Hg$_{7}$Te (space group P$\bar{4}$m2); r2SCAN+rVV10; calculated band gap 0.00 eV